Q: What does PBEsol give for the (11-20) surface of AgCuCl2 (P3m1) (5.9 Å film)?
A: The electron affinity is 4.11 eV.